First-principles data

harmonic transition-state theory on optB88-vdW//rev-vdW-DF2 gives the reaction IrF* → Ir* + F* on Ir(111) precovered with 16.5 Si per nm² (1.03 nm² cell) (remark: the same calculation in rev-vdW-DF2 missed its lab check on clean surfaces' barriers; the surface itself rearranges; the layer rearranges into a lower form than its reference; the layer has a lower arrangement that the search missed; the barrier may be far too high, as the path may not begin at the reactant's lowest pose; counts from the reactant's rearranged layer; the top may be too high, as its layer is in a higher form than the reactant's; the layer is metastable) a log10(kf/s⁻¹) at 200 °C of 5.5, a log10(kf/s⁻¹) at 300 °C of 6.7 and a log10(kf/s⁻¹) at 400 °C of 7.6.

harmonic transition-state theory on r2SCAN+rVV10//rev-vdW-DF2 predicts that the reaction H2* + F* → HF* + H* on Al-terminated Al3Ta(110) (remark: the same calculation in rev-vdW-DF2 missed its lab check on barriers) has a 200 °C forward rate constant per site at unit coverages, log10(k/s⁻¹) of -6.3, a 300 °C forward rate constant per site at unit coverages, log10(k/s⁻¹) of -3.4, a 400 °C forward rate constant per site at unit coverages, log10(k/s⁻¹) of -1.4 and a log10 kb (s⁻¹ per site, unit coverages) at 300 °C of 11.9.

harmonic transition-state theory on rev-vdW-DF2 gives CH₂CH₂I* dissociation to CH₂ICH* + H* at the (110) surface of molybdenum (remark: this method missed its lab check on barriers; a reactant or product has no intact minimum) a log10(kf/s⁻¹) at 200 °C of 9.3, a log10(kf/s⁻¹) at 300 °C of 10.0 and a log10(kf/s⁻¹) at 400 °C of 10.5.

harmonic transition-state theory on rev-vdW-DF2 predicts that the reaction IrCp(CO)* → Ir(Cp)* + CO* on Al/Ir-terminated IrAl(110) (remark: this method missed its lab check on barriers) has a log10(kf/s⁻¹) at 200 °C of 11.3, a log10(kf/s⁻¹) at 300 °C of 11.5, a log10(kf/s⁻¹) at 400 °C of 11.7 and a log10 kb (s⁻¹ per site, unit coverages) at 300 °C of 7.8.